According to r²SCAN, a monoclinic Cu4Pd(010) slab (space group No. 12) (slab thickness = 5.5 Å) (remark: doubtful) has an electron work function of 4.64 eV.
According to HSE06, a tetragonal Pd4Te(001) slab (space group No. 114) (slab thickness = 11.5 Å) has an electron work function of 4.84 eV.
At the HSE06 level, a rhombohedral ZrScN2(11-20) slab (space group No. 166) (slab thickness = 4.8 Å) shows an electron work function of 2.39 eV.
At the r2SCAN+rVV10 level, a rhombohedral Zr2MgN(11-20) slab (space group No. 160) (slab thickness = 6.5 Å) shows an electron work function of 3.09 eV.
According to r2SCAN+SOC, a rhombohedral GaZr2C(11-20) slab (space group No. 160) (slab thickness = 4.9 Å) has an electron work function of 3.30 eV.
According to vdW-DF-cx, a hexagonal NbTaN2(11-20) slab (space group No. 187) (slab thickness = 8.8 Å) has an electron work function of 4.02 eV.
At the rev-vdW-DF2 level, a monoclinic BiRuAs(001) slab (space group No. 14) (slab thickness = 9.0 Å) shows an electron work function of 4.73 eV.
At the r²SCAN level, a rhombohedral AlCu3Ni(11-20) slab (space group No. 160) (slab thickness = 6.5 Å) shows an electron work function of 4.43 eV.
According to r2SCAN+SOC, a Heusler InAu2Y(110) slab (space group No. 225) (slab thickness = 9.7 Å) has an electron work function of 3.87 eV.
According to mBEEF, an orthorhombic Ru2CaCP(100) slab (space group No. 63) (slab thickness = 7.5 Å) has an electron work function of 4.03 eV.
According to r²SCAN, a nanosheet of Sn2TaS4Se2 has an electron work function of 5.45 eV.
According to HSE06, an orthorhombic SnNiCuAg(010) slab (space group No. 40) (slab thickness = 13.4 Å) has an electron work function of 4.41 eV.
At the r²SCAN level, the (001) surface of TaTi4C5 (space group I4/m) (6.5 Å film) shows an electron work function of 4.00 eV.
According to vdW-DF3-opt2, As replacing S (As(S)) (4-fold site) in a sheet of HRhS2 (1/16 substitution) (remark: doubtful) has an electron work function of 5.55 eV.
At the N12 level, a tetragonal SnInCu(100) slab (space group No. 129) (slab thickness = 9.0 Å) shows an electron work function of 3.91 eV.
According to HSE06, a monoclinic SnPd5(100) slab (space group No. 12) (slab thickness = 16.5 Å) has an electron work function of 4.55 eV.
According to HSE06, the (010) surface of CuAsTe3 (space group Cmc21) (9.3 Å film) (remark: doubtful) has an electron work function of 4.57 eV.
At the HSE06 level, a (111) film of V (about 8 Å thick) shows an electron work function of 3.95 eV.
At the PBEsol level, the (110) surface of Mn3Au4 (space group I4/mmm) (11.7 Å film) (remark: not the ground state) shows an electron work function of 4.81 eV.
At the PBEsol level, a (010) film of Mg2NiGa3 (about 8 Å thick (on the ordered crystal's own axes), with In for the outermost Mg) shows an electron work function of 4.18 eV.
At the MS0 level, a hexagonal AlZnHf4N2(11-20) slab (space group No. 187) (slab thickness = 8.0 Å) shows an electron work function of 3.15 eV.
According to HSE06, a monoclinic V2Ta2C3(001) slab (space group No. 12) (slab thickness = 5.0 Å) has an electron work function of 3.98 eV.
According to BEEF-vdW, the (001) surface of CaPtGa2 (space group Cmcm) (13.8 Å film) has an electron work function of 4.24 eV.
According to r²SCAN, a nanosheet of orthorhombic NbSe5 (space group No. 63) (1-layer) (remark: doubtful) has an electron work function of 4.35 eV.
According to HSE06, the (001) surface of Sc6MnGa5 (space group Immm) (13.9 Å film) has an electron work function of 4.01 eV.
At the r²SCAN level, a nanosheet of trigonal MnSeF (space group No. 156) (layer count 4) (remark: doubtful) shows an electron work function of 5.60 eV.
According to LDA, an orthorhombic VTaSi(001) slab (space group No. 62) (slab thickness = 3.9 Å) has an electron work function of 4.45 eV.
According to LDA, the (100) surface of Ti2Co2Cu (space group P4/mbm) (10.0 Å film) has an electron work function of 3.70 eV.
At the PBEsol level, an orthorhombic Co2Cr(010) slab (space group No. 63) (slab thickness = 12.8 Å) shows an electron work function of 5.17 eV.
According to TASK, a hexagonal Al3PdRh2Zr3(10-10) slab (space group No. 189) (slab thickness = 18.5 Å) has an electron work function of 3.39 eV.
According to PBEsol, the (110) surface of Ti4MnRh3 (space group P4/mmm) (8.4 Å film) has an electron work function of 4.42 eV.
At the r2SCAN+SOC level, a tetragonal RhIr4(110) slab (space group No. 87) (slab thickness = 8.5 Å) shows an electron work function of 5.10 eV.